DFT results

tetragonal Fe1 Ga2 Ni9 in P4/mmm | r²SCAN | stiffness matrix element C11 285 GPa | stiffness matrix element C12 165 GPa | stiffness matrix element C13 166 GPa | stiffness matrix element C33 284 GPa | stiffness matrix element C44 139 GPa | stiffness matrix element C66 140 GPa
tetragonal Al3 Mg1 Pd4 Sr2 in P-4m2 | r²SCAN | stiffness matrix element C11 117 GPa | stiffness matrix element C12 50.0 GPa | stiffness matrix element C13 67.8 GPa | stiffness matrix element C33 103 GPa | stiffness matrix element C44 29.1 GPa | stiffness matrix element C66 16.8 GPa
Rh2As in Pnma | r²SCAN | stiffness matrix element C11 230 GPa | stiffness matrix element C12 163 GPa | stiffness matrix element C13 187 GPa | stiffness matrix element C22 284 GPa | stiffness matrix element C23 173 GPa | stiffness matrix element C33 311 GPa
triclinic S2 Se1 in P1 | r2SCAN+rVV10 | stiffness matrix element C44 5.7 GPa | stiffness matrix element C55 2.7 GPa | stiffness matrix element C66 5.3 GPa | stiffness matrix element C14 -1.0 GPa | stiffness matrix element C15 0.2 GPa | stiffness matrix element C16 -0.1 GPa
monoclinic Li1 O8 W2 Yb1 in P2/c | r²SCAN | stiffness matrix element C46 14.7 GPa
monoclinic Ba2 Pd2 Zn3 in C2/m | r²SCAN | stiffness matrix element C46 2.8 GPa
orthorhombic Al4 O7 Sn1 in Pmn2_1 | r²SCAN | stiffness matrix element C11 128 GPa | stiffness matrix element C12 36.8 GPa | stiffness matrix element C13 11.8 GPa | stiffness matrix element C22 140 GPa | stiffness matrix element C23 20.0 GPa | stiffness matrix element C33 90.7 GPa
Zn4Ga3Al4 in Amm2 | r²SCAN | stiffness matrix element C44 16.8 GPa | stiffness matrix element C55 4.8 GPa | stiffness matrix element C66 11.4 GPa
monoclinic C1 Co2 La8 in C2/m | r²SCAN | stiffness matrix element C46 1.8 GPa
orthorhombic Al9 La3 Rh2 in Immm | r²SCAN | stiffness matrix element C44 60.9 GPa | stiffness matrix element C55 76.7 GPa | stiffness matrix element C66 74.6 GPa
Cu2CdGeSe3S in Cm | r²SCAN | stiffness matrix element C46 -0.4 GPa
tetragonal Ga1 La5 Te8 in I-4 | r2SCAN+rVV10 | stiffness matrix element C16 1.9 GPa